Simulation summary

Pd₅Ag₂Sb (I4/mmm, no. 139) | DFT-r2SCAN | D_calc: 11.18 g/cm³ | ⟨dNN⟩: 2.786 Å | cell parameter a: 4.123 Å | unit-cell parameter c: 15.19 Å | mean distance between the antimony site and the 12 closest atoms: 2.821 Å
rock-salt indium monophosphide, ε_[110] = +1.6%, uniaxial | DFT-r2SCAN | D_calc: 5.793 g/cm³ | ⟨dNN⟩: 2.741 Å | minimum first-shell coordination distance d_min of In: 2.741 Å | maximum first-shell bond length around indium: 2.761 Å | average lateral strain: -0.415 %; vs observed: unstrained InP (F-43m): density = 4.81 g/cm³
ordered Cd₀.₄Hg₀.₂Mg₀.₄S₀.₈Se₀.₂ (C2, no. 5), ordered, space group C2, 61% unlike pairs | DFT-r2SCAN | D_calc: 5.616 g/cm³ | ⟨dNN⟩: 2.654 Å | cell parameter a: 6.672 Å | lattice constant b: 19.25 Å | unit-cell parameter c: 6.668 Å | β (conventional cell): 109.8 deg
Hf₂TaMoS₈ (P3m1, no. 156) | r2SCAN+rVV10 | D_calc: 6.032 g/cm³ | ⟨dNN⟩: 2.491 Å | cell parameter a: 3.477 Å | unit-cell parameter c: 23.42 Å | mean distance between the molybdenum site and the 6 closest atoms: 2.460 Å